DFT results

| crystal | symmetry | functional | computed bandgap energy [eV] |
|---|---|---|---|
| Zr2V3Cr | R-3m, no. 166 | HSE | 0.0 |